Calculated properties

2H-WSe2, defect pair of a Se vacancy defect and a Nb-on-W substitution (VSe–NbW) by HSE -> binding energy Eb for EF at the VBM (energy cost of separating the pair) 0.09 eV, binding energy Eb for EF at midgap (energy cost of separating the pair) 0.09 eV, binding energy Eb for EF at the CBM (energy cost of separating the pair) -0.21 eV, binding energy Eb for neutral defects (energy cost of separating the pair) 0.09 eV
CuNbO3 (C2/m, No. 12), Cu vacancy defect (VCu), Wyckoff position 4g (0, 0.15, 0) by r2SCAN with HSE06 band edges (remark: further charges may be stable) -> spectral width of the emission at room temperature (e⁻ capture, initial q = 0) 0.38 eV
Sr2WO5 (Pnma, No. 62), (100)-oriented surface, terminated by a half layer of O over Sr, from the bulk band edges by r²SCAN -> CBM depth below vacuum 2.09 eV
Ti2VO6 (P4_2/mnm, No. 136), (101)-oriented surface, terminated by a half layer of V over O, from the bulk band edges by r2SCAN+U -> ionization energy 6.54 eV
Ni0.492Rh0.508 (Fm-3m, No. 225), random alloy by r²SCAN -> alloy mixing energy E_mix 36.0 meV atom⁻¹, alloy interaction parameter 0.144 eV per shared site, net spin magnetic moment per atom 0.75 μB/atom, mass per unit volume 10.85 g/cm^3, relative volume deviation from Vegard's law 2.8 %
Sc3S2 (R-3m, No. 166), (01-12)-oriented surface, terminated by Sc over S, Sc and S by r²SCAN -> vacuum work function 3.01 eV
HfI4 (C2/c, No. 15), Nb-on-Hf substitution (NbHf) by r2SCAN+rVV10 with HSE06 band edges (remark: further charges may be stable) -> N_unpaired (q = +1) 0.00, N_unpaired (q = 0) 1, N_unpaired (q = -1) 2
Pb3ZrTi2O9 (Cm, No. 8), self-trapped electron by r²SCAN -> self-trapping energy EST 0.20 eV, energy level below the conduction band minimum 0.71 eV, structural distortion energy ΔE_dist 0.51 eV
BiAsSe (Pnma), (101) surface, ending in Se over Bi by r2SCAN+rVV10 -> surface energy 0.44 J/m2
SnGeTe2 (R3m, No. 160), Te antisite on the Sn site (TeSn), growth conditions giving the lowest defect formation energy by r2SCAN+rVV10 with HSE06 band edges (remark: further charges may be stable) -> midgap formation energy 0.17 eV
GaPoBr (P2_1/c, No. 14), Po vacancy defect (VPo), growth conditions giving the lowest defect formation energy by r2SCAN+rVV10 with HSE06 band edges (remark: further charges may be stable) -> midgap formation energy 1.50 eV
α-Sr2VO4 (I4/mmm) by r²SCAN -> μ_0M_s 0.13 T, spin polarisation at the Fermi level 99 %
GaAlSe3 (Cc), (010) surface, ending in AlSe2 over Ga2Se2, from the bulk band edges by r2SCAN+rVV10 -> ionization energy 5.73 eV
AuCrS2 (R-3m, No. 166), (01-12)-oriented surface, terminated by S over AuCr by r²SCAN -> surface energy 0.58 J/m2
ZnV1.75Al0.25O4 (I41/a), random alloy by HSE -> theoretical bandgap 2.73 eV
La4V5Si4O22 (P-1, No. 2) by r2SCAN+U -> dNN(Si–O) 1.59 Å, dNN(V–O) 1.96 Å, dNN(La–O) 2.44 Å